First-principles data

| Crystal | Symmetry | System | Functional | Remark | Surface energy [J/m²] |
|---|---|---|---|---|---|
| tetragonal NiCuAl (110) | I4mm, no. 107 | 12.3 Å thick film | GGA-PBE | doubtful: it includes the strain energy of another functional's geometry | 1.35 |